Simulation summary

crystal; space group; functional; remark; intrinsic carrier concentration ni at T = 600 K [cm^-3]; intrinsic carrier concentration ni at T = 900 K [cm^-3]
trigonal RhSeF; P3m1, no. 156; r2SCAN with spin–orbit coupling; The undoped crystal's own electrons and holes change the coefficient by 10 μV/K or more up to 10¹⁸ per cm³ at 900 K, and the second set's often at heavier doping and lower temperature too. Those values hang on the gap, and on giving electrons and holes the same relaxation time. r2SCAN usually makes a gap too narrow. HSE06 gives these bands a gap of 1.67 eV; 8e+15; 4.1e+17